Computed values

Ag2Ni9Ca (space group P6_3/mmc, hexagonal)
functional: PBE
volume: 13.3 Å³ per atom